Simulation summary

According to r2SCAN+rVV10//rev-vdW-DF2, adsorbed Al(CH3)3 on Al-terminated Al3Ti(110) carrying 17.9 pre-adsorbed Ti per nm² (supercell area of 1.4 nm²) (remark: the same calculation in rev-vdW-DF2 missed its lab check on clean surfaces; the surface itself rearranges; the program warned about an electronic state; an adsorbed state may be short-lived; it may split as it lands) has an energy of adsorption (negative = exothermic) of -3.64 eV. At the DD-PBE0 on HSE06 geometries level, the F-Sc pair (F_i–Sc_Si) in 4H-SiC (4H, Si(k) site, q = +1, S = 1/2, approx. Cs symmetry) shows a total spin population on the C atoms of 0.85 electrons, a total spin population on the F atoms of 0.02 electrons, a total spin population on the Sc atoms of 0.09 electrons and a total spin population on the Si atoms of 0.04 electrons. According to HSE06 ΔSCF, a C atom (bonded to 2 H at 1.09 Å and 2 Si at 1.94 to 1.96 Å; bonded to the added H; 1.3 Å into the amorphous SiO2 from the interface at the Si face (0001) of 4H-SiC) at interstitial H (charge +1; 1.5 Å into the amorphous SiO2 from the interface at the Si face (0001) of 4H-SiC) in a stack of 4H-SiC with a nitrided SiO2 dielectric on its polar faces (remark: atoms' shifts narrowly missed their lab check; one small model of the interface; includes a wider rearrangement of the stack; atoms move off their sites; includes this model's interface dipole) has a C 1s XPS peak shift toward higher binding energy relative to the mean line inside defect-free 4H-SiC of 0.98 eV. According to PBE0-D3(BJ)//ωB97X-D3(BJ), Ti(CH3)Cl3 + SiCl2 → Ti(SiCl2CH3)Cl3 (insertion, gas phase) (remark: the same calculation in ωB97M-V missed its lab check on activation energies) has a ΔH‡ (298 K, singlet path, vs. separated reactants) of -4.5 kJ mol⁻¹. At the r2SCAN ΔSCF on r2SCAN+rVV10 geometries level, a surface Si atom (bonded to 3 Si, and to C of the adsorbate; 2.0 Å below the adsorbate-free surface's top heavy atom) beside reacted GaMe3 (split into C2H6BrGa (with Br from the slab, with no bond to the surface) and CH3 (on Si)) on Si(100)-(2×1) with two Br atoms per dimer, one at each end (adsorbed at a surface density of 0.85 × 10¹⁴ per cm²) (remark: its lab check passed, but had no case like this; other products may be lower) shows a Si 2p3/2 core-level binding energy (CLBE, from the surface's pre-adsorption vacuum level, aligned to one measured peak) of 104.86 eV, a Si 2p3/2 core-level shift with respect to the substrate line of 0.17 eV, a ΔBE_initial(Si 2p3/2) vs. substrate peak of -0.03 eV and a ΔBE_final(Si 2p3/2) vs. substrate peak of 0.20 eV. According to rev-vdW-DF2, the band of the C-H stretch of CH bonded to two O (one mode per cell) at the reacting site after the step O-HfCl3* + HCOOH → O-HfCl2(O2CH)* + HCl (earlier: HfCl4 binds at O-H and loses Cl as HCl) on α-cristobalite SiO2(101) surface with 4.9 single silanol groups per nm² (1.6 nm² surface cell) (remark: such values missed their lab check in r2SCAN+rVV10; the product may have lower forms) has a harmonic wavenumber of 2987 1/cm. According to HSE06, the Sc-La pair (ScHf–LaHf) in baddeleyite-type HfO2 (charge -1, spin 1/2, about C1 symmetry, nucleus: O with 1 Sc at 2.04 Å, 1 Hf at 2.07 Å, 1 O at 2.11 Å and 1 La at 2.35 Å, with the most spin) (remark: this charge is never the stable one) has a ¹⁷O hyperfine coupling (A_xx + A_yy + A_zz)/3 of -60.8 MHz, an anisotropic part b of the ¹⁷O hyperfine interaction (A∥ = a_iso + 2b) of -80.5 MHz, a ¹⁷O quadrupole coupling constant of -8.32 MHz, an asymmetry of the EFG tensor of 0.30, a Voronoi spin population of the atom of 0.491 electrons and a site-projected net spin of s character (PAW sphere) of 0.011 electrons. According to r2SCAN, a Zn atom (bonded to 3 O; to 4 O without the defect; 2.11 Å from the defect) at an O vacancy (charge 0; the missing O was bonded to 1 In and 3 Zn; nearest metals Zn at 1.3 Å, Zn at 1.5 Å, Zn at 2.1 Å, In at 2.6 Å and In at 3.4 Å) in amorphous In-Zn-O with In:Zn = 1:5 (remark: not checked against measurements; a learned potential made the glass; includes a lasting rearrangement of the glass; with the core hole its sign may differ) has a Zn 1s BE shift (initial state only) vs. mean Zn BE of the defect-free film of 1.13 eV and an initial-state Zn 1s core-level binding energy shift relative to the same atom in the defect-free structure of 0.89 eV. According to RPBE, Ru (space group P63/mmc) (in shear on (11-20) along [0001], other stresses relaxed) has a τ_true(γ = 1.4%) of 2.50 GPa, a τ_true(γ = 3.5%) of 6.17 GPa, a τ_true(γ = 7%) of 11.8 GPa and a τ_true(γ = 10.5%) of 16.0 GPa. According to r2SCAN+rVV10//rev-vdW-DF2, the reaction 3 Hf(N(CH3)2)3Cp(g) + 3 N2H4(g) → Hf3N4(s) + 3 CpH(g) + 9/2 C2H4(g) + 9 HCN(g) + 15 H2(g) + 2 NH3(g) (remark: this method missed its lab check, putting depositions too far uphill) has a reaction energy from total electronic energies of 17.88 eV, a Δ_rG at 200 °C, p_i = 1 bar for every gas of -4.59 eV, a Δ_rG at 300 °C, p_i = 1 bar for every gas of -8.35 eV and a Δ_rG at 400 °C, p_i = 1 bar for every gas of -12.13 eV. According to optB88-vdW//rev-vdW-DF2, the reaction Si3H8* + F* → SiH3SiH2SiH2* + HF* on Si-terminated tetragonal MoSi2(112) precovered with 14.5 F per nm² (1.24 nm² cell) (remark: not checked against measurements; the surface itself rearranges; the layer rearranges into a lower form than its reference; an adsorbed state may be short-lived; the layer rearranges into a higher form than its reference, and a lower one may exist; the layer has a lower arrangement that the search missed; may include a further rebuilding of the surface) has a surface reaction energy ΔE, each adsorbate in its own cell of 1.30 eV. At the r2SCAN-D4//ωB97X-D3(BJ) level, the gas-phase oxygen transfer Rh(Me-amd)(CO)2 + N2O → RhO(Me-amd)(CO)2 + N2 (Me-amd: N,N'-dimethylacetamidinate) (remark: the same calculation in ωB97M-V missed its lab check on activation energies; part of the path wasn't followed, so the barrier may be higher; a far lower saddle may exist) shows a ΔH‡ (298 K, singlet path, vs. separated reactants) of 155.5 kJ mol⁻¹. According to PBEsol + Kubo-Greenwood, Ga randomly substituted for Rh in Rh (space group Fm-3m) (N_defects/N_sites = 2.9/100, static ions, directional average) has an electrical resistivity in the T → 0 limit of 9.7 μΩ-cm and a residual resistivity per unit defect concentration of 3.4 μΩ cm per % of sites. According to PBEsol on r2SCAN geometries, the model's 50 O atoms bonded to three Hf in the amorphous HfO2 in a stack of amorphous HfO2 film with TiN(111) top and bottom electrodes and 5.2 × 10¹⁴ cm⁻² of extra oxygen (remark: atoms' shifts narrowly missed their lab check; one small model of the interface; the stack has a lower, rebuilt form; the shift's zero is unsure by a few tenths of an eV) has an avg. initial-state O 1s BE shift vs. the mean BE in a-HfO2, 3–5.5 Å from the metal of -0.22 eV, an O 1s ΔBE (initial state, min) vs. the a-HfO2 average at 3–5.5 Å from the metal of -0.85 eV and a highest oxygen 1s core-level binding-energy shift (initial state) from the average over the amorphous HfO2 region 3 to 5.5 Å from the metal of 0.13 eV. According to HISS, Hg replacing Ge (HgGe) in argutite (GeO2) (total magnetic moment 1 μB for q = +1 and 2 μB for q = 0) (remark: this method missed its lab check) has an E(+/0) - E_VBM of 0.92 eV and an E_CBM - E(+/0) of 4.12 eV. At the r2SCAN level, α-Ga2O3 (R-3c) with Mo on 1.56% of the Ga sites (6.5×10²⁰ cm⁻³) (periodic array of neutral dopants, at the undoped r2SCAN lattice, no spin-orbit coupling) (remark: not checked against measurements) shows a total spin moment per impurity of 3 μ_B, a local magnetic moment of Mo of 2.48 μ_B and a magnetic moment μ_NN on the neighbors of Mo of 0.13 μ_B.